Simulation summary

rev-vdW-DF2 with HSE06 band edges run on c-boron nitride, F substituting for N, μi = μi(pure element) for every species (remark: not checked against measurements) finished: defect formation enthalpy with the Fermi energy at midgap = 3.93 eV, defect charge state q (EF at midgap) = 2 e
r2SCAN with HSE06 band edges run on ordered Hf0.5Zr0.5O2 (space group #2), Fe interstitial, ordered phase of the alloy, optimal growth conditions for incorporation, Fe chemical potential 0 eV relative to its elemental reference (remark: a lower state may be missing; not checked against measurements) finished: defect formation enthalpy with the Fermi energy at midgap = 1.83 eV
r2SCAN with HSE06 band edges run on tetragonal rutile tin dioxide, W substituting for Sn, μi = μi(pure element) for every species (remark: not checked against measurements) finished: defect formation enthalpy with the Fermi energy at midgap = -2.87 eV, defect charge state q (EF at midgap) = 2 e
HSE06 run on wurtzite indium nitride, Cl interstitial, μi = μi(pure element) for every species (remark: an unsure finite-size correction; a lower state may be missing; not checked against measurements) finished: defect formation enthalpy with the Fermi energy at midgap = 2.46 eV, defect charge state q (EF at midgap) = 1 e, formation energy in the +1 charge state with the Fermi level at the valence band maximum = 2.12 eV
rev-vdW-DF2 with HSE06 band edges run on tetragonal lead titanate (space group #99), Ta substituting for Pb, μi = μi(pure element) for every species (remark: not checked against measurements) finished: defect formation enthalpy with the Fermi energy at midgap = -2.73 eV, defect charge state q (EF at midgap) = 3 e
rev-vdW-DF2 with HSE06 band edges run on rhombohedral YOF (space group R-3m), interstitial W, with the pure elements as reservoirs (remark: a lower state may be missing; not checked against measurements) finished: defect formation enthalpy with the Fermi energy at midgap = 5.42 eV, defect charge state q (EF at midgap) = 2 e
r2SCAN with HSE06 band edges run on 4H-SiC (space group P63mc), Cu on Si's site, on the 2b site with 4 C neighbours at a mean 1.89 Å, with the pure elements as reservoirs (remark: not checked against measurements) finished: defect formation enthalpy with the Fermi energy at midgap = 5.18 eV, defect charge state q (EF at midgap) = -1 e
HSE06 run on As2Se3 (arsenic triselenide) (space group #12), Ge substituting for As, 4i site, CN = 6 (Se), d_avg = 2.68 Å, each μ equal to that of the pure element (remark: not checked against measurements) finished: defect formation enthalpy with the Fermi energy at midgap = -0.15 eV, defect charge state q (EF at midgap) = 1 e, formation energy in the +1 charge state with the Fermi level at the valence band maximum = -0.66 eV, formation energy in the -1 charge state with the Fermi level at the valence band maximum = 0.51 eV
HSE06 run on t-zirconia, Sc substituting for Zr, μi = μi(pure element) for every species (remark: a hybrid suits this metal reservoir poorly; not checked against measurements) finished: defect formation enthalpy with the Fermi energy at midgap = 0.90 eV, defect charge state q (EF at midgap) = -1 e, formation energy in the +1 charge state with the Fermi level at the valence band maximum = 0.68 eV, formation energy in the -1 charge state with the Fermi level at the valence band maximum = 3.76 eV
r2SCAN+rVV10 with HSE06 band edges run on ordered GeSe0.75S0.25 (space group #2), Cl interstitial, ordered compound, μi set to the pure elements (remark: a lower state may be missing; not converged with the cell's size; not checked against measurements) finished: defect formation enthalpy with the Fermi energy at midgap = -0.05 eV, defect charge state q (EF at midgap) = -1 e
r2SCAN with HSE06 band edges run on zinc-blende CdS (space group F-43m), Fe on Cd's site, with the pure elements as reservoirs (remark: not checked against measurements) finished: defect formation enthalpy with the Fermi energy at midgap = 0.68 eV, defect charge state q (EF at midgap) = 1 e
rev-vdW-DF2 with HSE06 band edges run on ferroelectric lithium tantalate (space group #161), Ti interstitial, μi = μi(pure element) for every species (remark: a lower state may be missing; the guest may have taken a host atom's site; not checked against measurements) finished: defect formation enthalpy with the Fermi energy at midgap = -5.29 eV, defect charge state q (EF at midgap) = 4 e
r2SCAN with HSE06 band edges run on ferroelectric lithium niobate (space group #161), Ce substituting for Li, μi = μi(pure element) for every species (remark: not checked against measurements) finished: defect formation enthalpy with the Fermi energy at midgap = -4.82 eV, defect charge state q (EF at midgap) = 3 e
HSE06 run on alpha-silicon nitride (space group #159), Ta interstitial, μi = μi(pure element) for every species (remark: a lower state may be missing; a hybrid suits this metal reservoir poorly; not checked against measurements) finished: defect formation enthalpy with the Fermi energy at midgap = 5.41 eV, defect charge state q (EF at midgap) = 1 e, formation energy in the +3 charge state with the Fermi level at the valence band maximum = -2.42 eV, formation energy in the +2 charge state with the Fermi level at the valence band maximum = -0.38 eV, formation energy in the +1 charge state with the Fermi level at the valence band maximum = 2.35 eV, formation energy in the -1 charge state with the Fermi level at the valence band maximum = 11.65 eV
r2SCAN with HSE06 band edges run on YAl3N4 (space group #8), La substituting for Al, ordered-alloy cell, site 2a, N coordination number 4, mean distance to these N atoms 1.96 Å, with elemental reference states as the atomic chemical potentials (remark: not converged with the cell's size; not checked against measurements) finished: defect formation enthalpy with the Fermi energy at midgap = 0.57 eV, defect charge state q (EF at midgap) = 0.00 e
r2SCAN+rVV10 with HSE06 band edges run on γ-indium monoselenide (space group #160), O substituting for Se, at the 3a Wyckoff position, CN = 3 (In), d_avg = 2.65 Å, Δμi = 0 for all exchanged species, referenced to the pure elements (remark: not checked against measurements) finished: defect formation enthalpy with the Fermi energy at midgap = -0.93 eV, defect charge state q (EF at midgap) = 0.00 e
rev-vdW-DF2 with HSE06 band edges run on HfO2 (hafnium oxide) (space group #29), Be substituting for Hf, μi = μi(pure element) for every species (remark: not checked against measurements) finished: defect formation enthalpy with the Fermi energy at midgap = 4.91 eV, defect charge state q (EF at midgap) = -2 e
rev-vdW-DF2 with HSE06 band edges run on cubic zinc telluride, Zr substituting for Zn, μi = μi(pure element) for every species (remark: not checked against measurements) finished: defect formation enthalpy with the Fermi energy at midgap = 1.31 eV, defect charge state q (EF at midgap) = 1 e
rev-vdW-DF2 with HSE06 band edges run on wurtzite GaN (space group P63mc), S on N's site, with the pure elements as reservoirs (remark: not converged with the cell's size; not checked against measurements) finished: defect formation enthalpy with the Fermi energy at midgap = 0.73 eV, defect charge state q (EF at midgap) = 1 e
r2SCAN with HSE06 band edges + a polaron self-interaction correction run on ordered In0.125Al0.875N (space group #8), K substituting for In, ordered compound, μi set to the pure elements (remark: not converged with the cell's size; not checked against measurements) finished: defect formation enthalpy with the Fermi energy at midgap = 5.43 eV, defect charge state q (EF at midgap) = -1 e
r2SCAN with HSE06 band edges run on magnesium aluminate spinel, N interstitial, μi = μi(pure element) for every species (remark: a lower state may be missing; not checked against measurements) finished: defect formation enthalpy with the Fermi energy at midgap = 5.89 eV, defect charge state q (EF at midgap) = 0.00 e
r2SCAN+rVV10 with HSE06 band edges run on 2H-tungsten disulfide (space group #194), B substituting for S, μi = μi(pure element) for every species (remark: not checked against measurements) finished: defect formation enthalpy with the Fermi energy at midgap = 3.69 eV, defect charge state q (EF at midgap) = -1 e
r2SCAN+rVV10 with HSE06 band edges run on B3 aluminum antimonide, H substituting for Sb, μi = μi(pure element) for every species (remark: not checked against measurements) finished: defect formation enthalpy with the Fermi energy at midgap = 3.34 eV, defect charge state q (EF at midgap) = 0.00 e
HSE06 run on 2H-aluminum nitride, P substituting for Al, μi = μi(pure element) for every species (remark: not checked against measurements) finished: defect formation enthalpy with the Fermi energy at midgap = 3.36 eV, defect charge state q (EF at midgap) = 2 e, formation energy in the +2 charge state with the Fermi level at the valence band maximum = -2.23 eV, formation energy in the 0 charge state with the Fermi level at the valence band maximum = 5.77 eV, formation energy in the -2 charge state with the Fermi level at the valence band maximum = 15.19 eV, formation energy in the -4 charge state with the Fermi level at the valence band maximum = 26.25 eV
r2SCAN with HSE06 band edges run on Aurivillius-phase strontium bismuth tantalate (space group #36), H interstitial, μi = μi(pure element) for every species (remark: a lower state may be missing; not checked against measurements) finished: defect formation enthalpy with the Fermi energy at midgap = -0.93 eV, defect charge state q (EF at midgap) = 1 e
rev-vdW-DF2 with HSE06 band edges run on tetragonal perovskite barium titanate, P substituting for Ba, μi = μi(pure element) for every species (remark: the perfect host is probably unstable at 0 K; not checked against measurements) finished: defect formation enthalpy with the Fermi energy at midgap = 3.67 eV, defect charge state q (EF at midgap) = 3 e
rev-vdW-DF2 with HSE06 band edges run on ZnInGaO4 (indium gallium zinc oxide) (space group #160), Hf substituting for Ga, μi = μi(pure element) for every species (remark: not checked against measurements) finished: defect formation enthalpy with the Fermi energy at midgap = -4.55 eV, defect charge state q (EF at midgap) = 1 e
r2SCAN with HSE06 band edges run on β-MoSi2 (space group P6222), interstitial Cr, with the pure elements as reservoirs (remark: an unsure finite-size correction; a lower state may be missing; not checked against measurements) finished: defect formation enthalpy with the Fermi energy at midgap = 6.37 eV, defect charge state q (EF at midgap) = 0.00 e
rev-vdW-DF2 with HSE06 band edges run on 2H-molybdenum disulfide, Ge substituting for Mo, μi = μi(pure element) for every species (remark: not checked against measurements) finished: defect formation enthalpy with the Fermi energy at midgap = 4.66 eV, defect charge state q (EF at midgap) = -1 e
rev-vdW-DF2 with HSE06 band edges run on C (carbon) (space group #227), N at a substitutional site, μi = μi(pure element) for every species (remark: not checked against measurements) finished: defect formation enthalpy with the Fermi energy at midgap = 2.99 eV, defect charge state q (EF at midgap) = 1 e
rev-vdW-DF2 with HSE06 band edges run on Pb2ZrTiO6 (PZT 50/50) (space group #160), Hf substituting for Zr, μi = μi(pure element) for every species (remark: not checked against measurements) finished: defect formation enthalpy with the Fermi energy at midgap = -0.15 eV, defect charge state q (EF at midgap) = 0.00 e
r2SCAN with HSE06 band edges run on wurtzite beryllium oxide, Ga substituting for Be, μi = μi(pure element) for every species (remark: not checked against measurements) finished: defect formation enthalpy with the Fermi energy at midgap = 4.41 eV, defect charge state q (EF at midgap) = 1 e